{"compound": "diamond cubic Si", "system": "platinum–selenium defect pair (PtSi–SeSi), charge +1, spin 1/2, about C1 symmetry, nucleus: Pt with 3 Si at 2.32 to 2.34 Å and 1 Se at 2.52 Å, part of the defect and with the most spin", "method": "DD-PBE0 on HSE06 geometries", "remark": "transition-metal guests' couplings missed their lab check; sensitive to the k-mesh; rough, as it's sensitive to the k-mesh; the orbital term is left out, and may be large", "axial component (A∥ − A_iso)/2 of the ¹⁹⁵Pt hyperfine tensor [MHz]": 264}
{"compound": "ordered Mg0.25Zn0.75Se", "space_group": "P-43m", "system": "substitutional arsenic impurity at the zinc site (AsZn), atomically ordered alloy", "method": "DD-RSH-CAM", "remark": "a charge may not be stable", "triple donor level (3+/2+) above Ev [eV]": 0.27, "triple donor level (3+/2+) below Ec [eV]": 3.10, "double acceptor level (−/2−) above Ev [eV]": 3.34, "double acceptor level (−/2−) below Ec [eV]": 0.03}
{"compound": "Cu-Al compound CuAl2", "space_group": "I4/mcm", "system": "C16, tension ∥ [110], all other σij = 0", "method": "r2SCAN", "remark": "the structure may change to another form before the highest stress; past the first instability in r2SCAN", "relative change in volume ΔV/V0 under 27.5% tensile strain [%]": 12.6}
{"compound": "(10-10) surface of β-Si3N4 bearing 4.5 NH2 and 4.5 NH per square nanometer", "system": "band of the rock of NH2 bonded to Si (the lower in wavenumber of 2 such; 2 modes per cell) at the reacting site after the step N-H* + HfCl4 → N-HfCl3* + HCl, 1.3 nm² supercell", "method": "rev-vdW-DF2", "remark": "such values missed their lab check in r2SCAN+rVV10; the product may have lower forms; less sure, as it couples to atoms that were held", "mean harmonic wavenumber weighted by IR intensity [cm^-1]": 853}
{"compound": "single B adatom on clean TaC(100)", "method": "RPBE", "remark": "not checked against measurements", "adsorption energy relative to the free atom (negative = bound) [eV]": -4.512}
{"compound": "Si3N4 on Si(111)", "system": "N atom (bonded to 1 H at 1.02 Å and 2 Si at 1.67 to 1.83 Å; 2.8 Å from the defect's centre; 1.1 Å into the amorphous Si3N4 from the interface) at an N vacancy (charge +1; 2.2 Å into the amorphous Si3N4 from the interface) in a stack", "method": "r2SCAN ΔSCF on HSE06 geometries", "remark": "atoms' shifts narrowly missed their lab check; one small model of the interface", "ΔEB(N 1s) relative to the same atom in the defect-free system [eV]": 1.17}
{"compound": "bare Re(0001)", "system": "Si atom (in C3H9Si; bonded to 3 C, and to 3 Re of the surface) of the adsorbed product of the step SiMe3(NMe2) → SiMe3* + NMe2*, coverage 0.95 per nm²", "method": "PBEsol ΔSCF on r2SCAN+rVV10 geometries", "remark": "not checked against measurements; the product may have lower forms", "core-level Si 2p3/2 binding-energy shift (relative to Si bonded to N and 3 C in gaseous SiMe3(NMe2), after adding the adsorbate-free surface's work function) [eV]": -0.89}
{"compound": "monoclinic HfO2", "system": "lutetium–scandium defect pair (LuHf–ScHf), charge -1, spin 1/2, about C1 symmetry, nucleus: Hf with 7 O at 2.04 to 2.23 Å, 2.2 Å from the atom with the most spin", "method": "r2SCAN on HSE06 geometries", "remark": "this charge is never the stable one", "∫(ρ↑ − ρ↓) dV over the atom's Voronoi cell [electrons]": -0.012}
{"compound": "cyclo[C(CH3)(SiI3)CHCHCHCH]* dissociating to (MeCp)* + SiI3* on the silicon-terminated HfSi(210) surface (axes b < c < a)", "method": "optB88-vdW//rev-vdW-DF2", "remark": "the same calculation in rev-vdW-DF2 missed its lab check; an adsorbate has partly split; it probably has a faster way to split; further bonds break past the saddle", "reaction barrier measured from the adsorbed reactant [eV]": 0.44}
{"compound": "clean Ti(0001)", "system": "ordered monolayer of the amine C8H19N (R-NH2 → RNH2*, R = octyl), surface density 4.49 molecules per nm², 1 in each cell", "method": "r2SCAN+rVV10 on rev-vdW-DF2 geometries", "remark": "not checked against measurements; r2SCAN+rVV10's magnetism here may be an artefact", "bare-surface work function Φ0 [eV]": 4.62}
{"compound": "the reaction W((CH3)3CN)* → W(CH3C(CH2)(CH3)N)* + H* on W(110)", "method": "harmonic transition-state theory on RPBE//rev-vdW-DF2", "remark": "a bond is so stretched that an adsorbate may be little more than its pieces; a ligand is bound by another atom than usual; the barrier may be too low, as DFT didn't follow the whole path", "log10 of the rate constant of the forward reaction in s⁻¹ at 200 °C": 6.1, "log10 of the rate constant of the forward reaction in s⁻¹ at 300 °C": 7.2, "log10 of the rate constant of the forward reaction in s⁻¹ at 400 °C": 8.0}
{"compound": "alpha-Al2O3", "space_group": "R-3c", "system": "chlorine–nitrogen defect pair (ClO–NO), lowest-energy configuration for each charge state", "method": "HSE06", "remark": "the supercell may bias an open shell's anisotropy; its two charges lie on unlike sites or axes; not checked against measurements", "thermodynamic transition level ε(+1/0) relative to the valence band maximum at a hydrostatic volumetric strain of -1.5% [eV]": 2.640, "thermodynamic transition level ε(+1/0) relative to the valence band maximum at a hydrostatic volumetric strain of +1.5% [eV]": 2.627, "ε(+1/0) − E_VBM at -2% biaxial (001) strain [eV]": 2.596, "ε(+1/0) − E_VBM at +2% biaxial (001) strain [eV]": 2.472, "thermodynamic transition level (+1/0) relative to the valence band maximum, uniaxial stress along [100] giving -1% strain, energetically preferred orientation [eV]": 2.623, "thermodynamic transition level (+1/0) relative to the valence band maximum, uniaxial stress along [100] giving +1% strain, energetically preferred orientation [eV]": 2.595}
{"compound": "oxygen occupying an arsenic lattice site near the interface of Al2O3 on As-terminated In0.5Ga0.5As(001)", "system": "4.4 Å into the In0.5Ga0.5As from interface 1, the upper As-terminated (001) face of In0.5Ga0.5As against Al2O3, site bonded to 2 Ga + 2 In", "method": "HISS", "remark": "one site in one model; a metastable level in HSE06; the same calculation in HSE06 missed its lab check", "trap energy ET − EV for the +1/0 transition, with respect to the In0.5Ga0.5As valence band [eV]": 0.79}
{"compound": "WCl5 adsorbed on (112)-oriented, Si-terminated tetragonal WSi2 after prior adsorption of 7.2 H atoms/nm²", "system": "1.24 nm² surface supercell", "method": "rev-vdW-DF2", "remark": "the layer rearranges into a higher form than its reference, and a lower one may exist", "net QTAIM charge on the adsorbate [e]": -1.32, "change in work function due to adsorption [eV]": 0.85, "harmonic ν_max of the adsorbate [cm^-1]": 336}
{"compound": "GaSb", "space_group": "F-43m", "system": "B on Ga's site at the Ga core of the 90° Shockley partial, Burgers vector 1/6⟨112⟩, line along ⟨110⟩, glide plane (111), core structure: glide set, with the double-period reconstruction, one defect per 17.3 Å of line", "method": "r2SCAN", "remark": "this method missed its lab check in Si", "defect–dislocation interaction energy at defect charge q = 0, with attraction counted as positive [eV]": 0.44}
{"compound": "interstitial H in amorphous Ga-Zn oxide (Ga:Zn = 2:1)", "system": "168-atom sample no. 3, Fermi level at the conduction band minimum, against ½H2", "method": "HSE06 (relaxed in HSE06)", "remark": "a learned potential made the glass; not checked against measurements", "energy of formation at the most favourable site (charge -1, only the hydride included at -1) [eV]": 0.19}